DFT results

| formula | functional | static k value | observed |
|---|---|---|---|
| KZnF3 fluoroperovskite | DFT-r2SCAN | 8.3 | static permittivity = 8.85 |